- (100)-oriented RbCa₂Cl₅ surface (No. 71), 8.4-Å-thick slab: HSE12 calculated min. direct gap 6.182 eV
- (100)-oriented ordered Ga₀.₈Al₀.₂Sb surface (No. 119), 4.3-Å-thick slab: r2SCAN meta-GGA calculated min. direct gap 1.202 eV; vs experiment: Ga0.8Al0.2Sb (alloy, F-43m): band gap 0.94 eV (300 K, cast ingot, p-type 8.6e17 to 2.8e18 cm-3, optical)
- (010)-oriented Pb₂SnSSe₂ surface (No. 44), 12.0-Å-thick slab: vdW-DF calculated min. direct gap 1.247 eV
- (010)-oriented Pb₃SSe₂ surface (No. 11), 8.5-Å-thick slab: HSE06 hybrid DFT calculated min. direct gap 1.900 eV
- ordered Sn₀.₂Ge₀.₈S₀.₈Te₀.₂ (No. 160): r2SCAN meta-GGA calculated min. direct gap 0.280 eV
- (100)-oriented ordered Ga₀.₆Al₀.₄P surface (No. 5), 17.2-Å-thick slab: HSE06 hybrid DFT calculated min. direct gap 1.987 eV
- (112̄0)-oriented In₄AlN₃P₂ surface (No. 160), 7.3-Å-thick slab: HISS+SOC calculated min. direct gap 1.687 eV
- ordered CdS₀.₆Te₀.₄ (No. 44): HSE06 hybrid DFT calculated min. direct gap 1.093 eV
- RbNa₂AuO₂ (No. 58): r2SCAN meta-GGA calculated min. direct gap 2.620 eV
- (100)-oriented In₂Ga₂BAs₅ surface (No. 119), 4.0-Å-thick slab: HISS calculated min. direct gap 1.470 eV
- (100)-oriented CdZn₂O₃ surface (No. 119), 5.0-Å-thick slab: HSE06 hybrid DFT calculated min. direct gap 2.202 eV
- LiCaSb (No. 62): r2SCAN meta-GGA calculated min. direct gap 1.015 eV
- (010)-oriented Sr₂HfPbO₆ surface (No. 14), 11.8-Å-thick slab: HSE06 hybrid DFT calculated min. direct gap 3.393 eV
- InSbSe (No. 8), atomically thin sheet, layer count 1: PBEsol+D3(BJ) calculated min. direct gap 1.685 eV
- (100)-oriented RbLiSe surface (No. 129), 20.5-Å-thick slab: HSE06 hybrid DFT calculated min. direct gap 3.070 eV
- AuSnSbTe3 (P21/m), (010) surface, 8.6 Å film: HISS calculated min. direct gap 1.185 eV
- (010)-oriented BiAsS₃ surface (No. 62), 5.7-Å-thick slab: HSE06 hybrid DFT calculated min. direct gap 1.781 eV
- Na3LaCl6 (R-3), (11-20) surface, 3.5 Å film: HISS calculated min. direct gap 6.278 eV
- (010)-oriented Hg₂ZnS₃ surface (No. 36), 10.5-Å-thick slab: rMS-RPBEl calculated min. direct gap 1.129 eV
- AuInTe2 (I-42m), (001) surface, 13.8 Å film: HSE06 hybrid DFT calculated min. direct gap 2.174 eV
- Ba₂Cu₂O₃, film with its surfaces parallel to the (100) planes, film thickness ~13 Å, plane indexed on the ordered lattice: DFT (PBEsol) calculated min. direct gap 1.881 eV
- (001)-oriented ordered In₀.₅Ga₀.₅S surface (No. 15), 11.9-Å-thick slab: HISS calculated min. direct gap 2.111 eV
- (100)-oriented TlHF₂ surface (No. 140), 14.6-Å-thick slab: HSE06 hybrid DFT calculated min. direct gap 4.933 eV
- NaAg₂AsO₄ (No. 121): r2SCAN meta-GGA calculated min. direct gap 1.058 eV
- 2H-BaNiO3 (P63/mmc): r²SCAN+rVV10 calculated min. direct gap 1.694 eV
- Sn₃ZnO₄ (No. 38): HSE06+D3 calculated min. direct gap 2.031 eV
- (010)-oriented Cu₂SiS₂Se surface (No. 44), 22.0-Å-thick slab: PBEsol+D3(BJ) calculated min. direct gap 0.373 eV
- (100)-oriented ordered Hg₀.₈Zn₀.₂S surface (No. 119), 6.1-Å-thick slab: HSE06 hybrid DFT calculated min. direct gap 1.876 eV
- MgSnSi₂O₆ (No. 146): HSE06+D3 calculated min. direct gap 4.266 eV, directionally averaged hole effective mass (harmonic mean) 1.341 m0
- RbCl2 (I4/mmm), (100) surface, 4.5 Å film: DFT-LDA calculated min. direct gap 2.683 eV
- (110)-oriented Pb₆S₅Te surface (No. 10), 3.7-Å-thick slab: r2SCAN meta-GGA calculated min. direct gap 0.859 eV
- FrLuS2 (R-3m), (11-20) surface, 4.0 Å film: sX-LDA calculated min. direct gap 3.191 eV